PBEsol predicts that TaHfC₂ (tantalum hafnium carbide) (R3m) has a ΔHf of -0.60 eV/atom.
PET-OMat-S (machine-learned potential) gives Ca₂MoInN (calcium molybdenum indium nitride) (P4/mmm) a ΔHf of -0.38 eV/atom.